Calculated properties

Mg3Nb6O11 (P-3m1, No. 164), Er_Nb center, on 1 of 12 sublattice sites by r2SCAN meta-GGA → theoretical gap between filled and empty levels 0.000 eV
Ag6SiSO8 (I41/amd, No. 141) by HISS → theoretical gap between filled and empty levels 1.501 eV
ordered NbAs0.375P0.625 (Amm2, No. 38) by HSE06 hybrid DFT → theoretical gap between filled and empty levels 0.000 eV
LaCu4In (F-43m, No. 216), Sr_La center, on 1 of 4 sublattice sites by DFT (PBEsol) → theoretical gap between filled and empty levels 0.000 eV
Fr2NaFeCl6 (Fm-3m, No. 225), Fe_i^{0} center, simulation box of 30 atoms by HSE06 hybrid DFT → theoretical gap between filled and empty levels 0.000 eV, net spin moment of the cell 17 μB, largest spin moment on one atom 3.974 μB
HoVO4 (I41/amd, No. 141) by r²SCAN0 → theoretical gap between filled and empty levels 5.459 eV, largest spin moment on one atom 3.975 μB
In5GaPSb5 (Cm, No. 8) by HSE06 hybrid DFT → theoretical gap between filled and empty levels 0.177 eV
BiInSb2Te6 (P1, No. 1), V_Te^{0} center (site 6 of 6), simulation box of 30 atoms by r²SCAN+D3(BJ) → theoretical gap between filled and empty levels 0.199 eV
ordered AlP0.5As0.5 (P3m1, No. 156), V_P^{0} center (site 2 of 4), simulation box of 64 atoms by DFT (PBEsol) (remark: doubtful: the moment doesn't fit the electron count, so bands are partly filled on this k-mesh) → theoretical gap between filled and empty levels 0.000 eV
AgIn3As2Se2 (P-4m2, No. 115) by GAM → theoretical gap between filled and empty levels 0.000 eV
In3Al3N5P (Cm), neutral N vacancy (site 1 of 5), 36-atom cell by HSE06 hybrid DFT → theoretical gap between filled and empty levels 0.000 eV
Ga6Ge5 (R-3c) by r2SCAN meta-GGA → theoretical gap between filled and empty levels 0.000 eV
BaP2O4H4 (Ccce), F substituting for O, 1 in 16 by r²SCAN0 → theoretical gap between filled and empty levels 4.123 eV, net spin moment of the cell 1 μB, largest spin moment on one atom 0.156 μB
RbNbCl6 (R-3m, No. 166), S_Cl center, on 1 of 24 sublattice sites by HSE06 hybrid DFT → theoretical gap between filled and empty levels 1.435 eV, net spin moment of the cell 1 μB, largest spin moment on one atom 0.597 μB
LiLa2RuO6 (C2/m, No. 12), Re_Ru center, on 1 of 4 sublattice sites by AM05 (remark: not the ground state) → theoretical gap between filled and empty levels 0.000 eV
MgGeP2 (P-4m2, No. 115), P_Ge^{0} center, simulation box of 32 atoms by optB88-vdW → theoretical gap between filled and empty levels 0.000 eV